Simulation summary

ZnSiAsP(011) surface (space group I212121, no. 24), terminated by a half layer of As, with Zn beneath, from the bulk band edges
functional: DFT-r2SCAN
ionization potential: 4.91 eV

3C-SiC (space group F-43m), Ta on Si's site
functional: DD-RSH-CAM
remark: further charges may be stable
(+/0) thermodynamic transition level below the conduction band edge: 0.04 eV

YInI4 (space group C2/m, no. 12)
functional: r2SCAN+rVV10
theoretical smallest direct gap including spin–orbit coupling (SOC): 1.52 eV

Cs3ZnH5 (space group I4/mcm), Mn on Zn's site
functional: r2SCAN with HSE06 band edges
zero-phonon line for electron capture in charge state +1: 3.40 eV
relaxation energy E_rel (electron capture, initial charge +1): 1.60 eV
mean phonon energy ħω for electron capture at q = +1: 71 meV
classical NMP barrier (e⁻ capture, initial charge state +1): 0.51 eV
peak photon energy emitted if electron capture by the +1 charge state is radiative: 1.80 eV
luminescence band width at 300 K for capture of an electron by the defect with charge +1: 0.85 eV

Sr3Rh8B6 (space group Fmmm), (111) surface, ending in half a plane of Sr over Rh
functional: DFT-r2SCAN
surface energy σ: 1.71 J/m2

Nb5Se3Sb (space group I4/m, no. 87), substitutionally disordered alloy
functional: DFT-r2SCAN
cell volume per atom: 19.6 Å^3/atom

KBi2CuS4(100) surface (space group Cmc21, no. 36), terminated by a half layer of KBi2CuS4, with KBi2CuS4 beneath, from the bulk band edges
functional: DFT-HSE06
electron affinity: 3.45 eV

Mg5TeSe4 (space group I-4m2), Mg migration by the interstitial mechanism, charge: 2, path: the easiest that leads in all three directions
functional: r2SCAN+rVV10 on a learned potential's paths
3D migration barrier: 1.11 eV

PbZr3O8(001) surface (space group I-42m, no. 121), terminated by 2 O, with 2 Zr beneath and, on the other side, terminated by 2 O, with PbZr beneath
functional: DFT-r2SCAN
mean E_surf: 1.15 J/m2
position of filled surface states above the valence band edge: 0.57 eV
depth of empty surface states below the conduction band minimum: 0.44 eV
mean direction-averaged surface stress (tensile positive): 2.4 N/m

rock-salt MgS(110) surface, terminated by a half layer of MgS, with MgS beneath
functional: DFT-r2SCAN
surface energy σ: 0.78 J/m2

CdZn4Te4Se (space group Imm2, no. 44), H at an interstitial site (H_{i}), in the growth regime where the defect forms most readily
functional: r2SCAN+rVV10 with HSE06 band edges
E_form at the VBM (q = +1): 1.19 eV
E_form at the VBM (q = 0): 2.69 eV
E_form at the VBM (q = -1): 3.25 eV

alpha-Al2O3 (space group R-3c), Ca on Al's site next to interstitial Cu
functional: DFT-r2SCAN
remark: Ca_Al–Cu_i(+3) may not be converged
pairing energy for (Ca_{Al}-Cu_{i})^3+ formed from Ca_{Al}^0 + Cu_{i}^3+ (positive if bound): 0.63 eV

AlN (space group F-43m, no. 216), antisite N on the Al sublattice (N_{Al})
functional: r2SCAN with HSE06 band edges
number of unpaired spins in charge state +2: 0.00
number of unpaired spins in charge state +1: 1
number of unpaired spins in charge state 0: 0.00
number of unpaired spins in charge state -1: 1
number of unpaired spins in charge state -2: 0.00

Y4C7(100) surface (space group P21/c, no. 14), C-terminated, with C (out of YC), Y (out of YC), C, 2 Y, C, C (out of YC), Y (out of YC) and 2 C beneath
functional: DFT-r2SCAN
vertical relaxation of surface carbon (negative towards the centre of the slab): -0.25 Å

Nb2Ru3Ge2(01-15) surface (space group R3m, no. 160), Nb-terminated, with Ru and Ge beneath, from the bulk band edges
functional: DFT-HSE06
ionization potential: 4.00 eV

C26H28CdN4O8(-111) surface (space group P-1, no. 2), H-terminated, with H (out of C3H), C, HO (out of H2O2N), H (out of CH3), CH2 (out of CH3), H, HO, HON (out of H2O2N), CH, H, CH2, 3 C (out of C3H), N, C3H and 3 C beneath
functional: r2SCAN+rVV10
vertical relaxation of surface hydrogen (negative towards the centre of the slab): -0.41 Å

HgZnS2 (space group Cm, no. 8), interstitial S (S_{i}), in the growth regime where the defect forms most readily
functional: r2SCAN with HSE06 band edges
remark: further charges may be stable
E_form at the VBM (q = +3): 0.56 eV
E_form at the VBM (q = +2): 0.42 eV
E_form at the VBM (q = +1): 1.17 eV
E_form at the VBM (q = 0): 1.81 eV

Al4CO4 (space group Cmc21, no. 36), C-site N (N_{C}), in the growth regime where the defect forms most readily
functional: r2SCAN with HSE06 band edges
remark: further charges may be stable
E_form at the VBM (q = +1): -2.46 eV
E_form at the VBM (q = -1): 7.67 eV

SrIrIn2(001) surface (space group Cmcm, no. 63), In-terminated, with SrIr beneath
functional: DFT-r2SCAN
vertical relaxation of surface indium (negative towards the centre of the slab): -0.07 Å

Sc2WO6 (space group P42/mnm, no. 136), W vacancy (V_{W})
functional: DFT-HSE06
(2−/4−) thermodynamic transition level above the valence band edge: 1.90 eV
(2−/4−) thermodynamic transition level below the conduction band edge: 2.03 eV
(4−/6−) thermodynamic transition level above the valence band edge: 2.90 eV
(4−/6−) thermodynamic transition level below the conduction band edge: 1.03 eV

Cs2ZrF6 (space group P-3m1, no. 164), Zr-site Cr (Cr_{Zr})
functional: r2SCAN with HSE06 band edges
zero-phonon energy for hole capture at a centre of charge -1: 4.80 eV
lattice relaxation energy for hole capture by the -1 charge state: 1.42 eV
average phonon energy for hole capture in charge state -1: 53 meV
Huang–Rhys factor S (lower bound, hole capture, q = -1): 26.8
classical barrier for nonradiative hole capture in charge state -1: 2.02 eV
luminescence band maximum for radiative capture of a hole by the defect with charge -1: 3.39 eV

HfZrO4 (space group Pc, no. 7), Hf-site Ga complexed with Hf-site Si (Ga_{Hf}–Si_{Hf}), atomically ordered alloy
functional: DFT-r2SCAN
pairing energy for (Ga_{Hf}-Si_{Hf})^0 formed from Ga_{Hf}^- + Si_{Hf}^+ (positive if bound): 0.70 eV
pairing energy for (Ga_{Hf}-Si_{Hf})^- formed from Ga_{Hf}^- + Si_{Hf}^0 (positive if bound): 0.56 eV

HgCdS2 (space group Pmn21), S on Hg's site
functional: DFT-HSE06
remark: further charges may be stable
(2+/+) thermodynamic transition level above the valence band edge: 0.20 eV
(2+/+) thermodynamic transition level below the conduction band edge: 1.04 eV
(+/0) thermodynamic transition level above the valence band edge: 0.66 eV
(+/0) thermodynamic transition level below the conduction band edge: 0.58 eV

Ge4Se3S(1-12) surface (space group P-1, no. 2), SeS-terminated, with 2 Se and 4 Ge beneath
functional: r2SCAN+rVV10
surface energy σ: 0.36 J/m2